Computed values

## near-interface oxygen vacancy at SiO2/4H-SiC(1-100), d = 1.2 Å from interface 2 into a-SiO2, local coordination 2 × Si
HISS results
remark: one site in one model; a metastable level in HSE06; the same calculation in HSE06 missed its lab check
position of the +2/+1 charge transition level relative to the valence-band maximum of 4H-SiC: 0.50 eV
position of the +1/0 charge transition level relative to the valence-band maximum of 4H-SiC: 0.33 eV